First-principles data

- Nb₂W₂S₅Se₃ (Cm), neutral S vacancy (site 5 of 5), 24-atom host supercell, chemical potentials taken from the elemental phases: rVV10 energy of formation 2.59 eV
- BaRuZnP (P4/nmm), (100) facet, thickness t = 5.9 Å: PBEsol electron work function 3.27 eV
- AgSbS2 (P4mm), (100) surface, 11.0 Å film: PBEsol calculated bandgap energy 0.67 eV; vs lab value: bulk AgSbS2 (phase not stated): band gap = 1.72 eV
- Nb₄VGa₃ (I4/mcm), (101) facet, thickness t = 4.4 Å: PBEsol specific surface energy 2.21 J/m²
- Hf4ZrTiN6 (P-1): r2SCAN average DOS within approximately ±0.4 eV of the Fermi level 0.329 states/eV per atom
- Y₂Pt₃ZnGa₄ (C222), Au substituting for Pt (4-fold site), 1 out of 9: HISS average DOS within approximately ±0.4 eV of the Fermi level 0.387 states/eV per atom
- Be4Zn3CdS2Te6 (Fmm2): r2SCAN volume per atom 23.9 Å3/atom
- Ba2PdAg3Ga4 (P-4m2): optB88-vdW average DOS within approximately ±0.4 eV of the Fermi level 0.575 states/eV per atom